When a Cl atom (in ClSi; bonded to Si) of reacted SiH2Cl2 (split into ClSi (on Ru), 2 × H (on Ru) and Cl (on Al and Ru)) on clean RuAl(110) surface (adsorbed at an areal density of 1.00/nm²) is calculated with RPBE ΔSCF on r2SCAN+rVV10 geometries (remark: its lab check passed, but had no case like this; other products may be lower), the binding energy of the Cl 2p3/2 photoemission line (zero at the Fermi level, calibrated using one measured line) is 199.18 eV.